Relaxed structures from a DFT study of B2H6 adsorbed on a free monolayer of WSe2

They can include metastable forms and reference structures, such as a clean host or a free molecule. Learned potentials proposed many of the starting structures, and made any amorphous part.

A slab (B2H6Se32W16), relaxed in r2SCAN+rVV10 with the first atom held:
56
Lattice="13.1999 0 0 -6.5999 11.4314 0 0 0 24" pbc="T T F"
Se 1.65 0.953 5
Se 4.95 0.953 4.998
Se 8.249 0.953 5
Se 11.549 0.953 4.998
Se -0.001 3.811 4.999
Se 3.3 3.811 4.999
Se 6.6 3.811 5
Se 9.899 3.811 5
Se -1.651 6.668 5
Se 1.649 6.668 5
Se 4.949 6.668 4.999
Se 8.25 6.668 4.998
Se -3.301 9.527 4.999
Se -0.001 9.526 4.999
Se 3.299 9.526 4.998
Se 6.6 9.526 4.999
W -0.003 1.906 6.663
W 3.301 1.906 6.664
W 6.599 1.905 6.664
W 9.9 1.905 6.664
W -1.651 4.763 6.664
W 1.649 4.762 6.664
W 4.949 4.763 6.664
W 8.249 4.764 6.664
W -3.301 7.621 6.663
W -0.001 7.621 6.664
W 3.3 7.621 6.664
W 6.6 7.619 6.662
W -4.95 10.479 6.664
W -1.65 10.48 6.663
W 1.649 10.479 6.664
W 4.948 10.48 6.662
Se 1.649 0.956 8.325
Se 4.949 0.953 8.33
Se 8.249 0.953 8.329
Se 11.55 0.952 8.329
Se -0.001 3.81 8.329
Se 3.3 3.81 8.329
Se 6.599 3.811 8.329
Se 9.899 3.811 8.329
Se -1.651 6.669 8.329
Se 1.649 6.668 8.328
Se 4.95 6.668 8.329
Se 8.249 6.669 8.329
Se -3.298 9.526 8.327
Se -0.001 9.527 8.328
Se 3.299 9.527 8.328
Se 6.596 9.524 8.324
H -5.193 10.513 10.813
H 2.953 0.182 11.554
H -4.429 8.811 11.628
B -5.258 9.647 11.799
B -4.787 11.336 11.751
H 0.984 0.741 11.915
H 6.802 9.369 11.992
H -4.852 10.47 12.742

A slab (B2H6Se32W16), relaxed in r2SCAN+rVV10 with the first atom held:
56
Lattice="13.1999 0 0 -6.5999 11.4314 0 0 0 24" pbc="T T F"
Se 1.65 0.953 5
Se 4.95 0.953 5
Se 8.249 0.953 5
Se 11.549 0.953 5
Se 0 3.811 5
Se 3.301 3.812 4.999
Se 6.6 3.812 5.001
Se 9.899 3.812 4.999
Se -1.651 6.67 5.001
Se 1.65 6.67 5.001
Se 4.95 6.67 5.002
Se 8.249 6.67 5.002
Se -3.3 9.527 5.001
Se 0 9.527 5.002
Se 3.299 9.527 5.001
Se 6.6 9.526 5
W 0 1.906 6.664
W 3.301 1.907 6.663
W 6.6 1.906 6.665
W 9.899 1.907 6.663
W -1.652 4.764 6.664
W 1.652 4.764 6.664
W 4.95 4.764 6.666
W 8.25 4.764 6.666
W -3.3 7.622 6.666
W 0 7.621 6.666
W 3.3 7.622 6.666
W 6.6 7.623 6.667
W -4.95 10.479 6.664
W -1.651 10.48 6.665
W 1.65 10.48 6.665
W 4.95 10.479 6.664
Se 1.653 0.953 8.327
Se 4.95 0.954 8.329
Se 8.25 0.954 8.329
Se 11.546 0.953 8.326
Se 0 3.814 8.325
Se 3.3 3.811 8.331
Se 6.6 3.811 8.33
Se 9.9 3.811 8.33
Se -1.65 6.669 8.33
Se 1.65 6.669 8.33
Se 4.95 6.669 8.331
Se 8.25 6.669 8.331
Se -3.301 9.527 8.33
Se 0 9.527 8.33
Se 3.3 9.528 8.33
Se 6.599 9.529 8.332
H -0.011 1.893 10.811
B 0.001 2.817 11.744
H -1.034 3.402 11.725
H 1.045 3.387 11.709
H 1.028 0.483 11.849
B -0.008 1.066 11.832
H 12.15 0.494 11.865
H 0.004 1.989 12.768
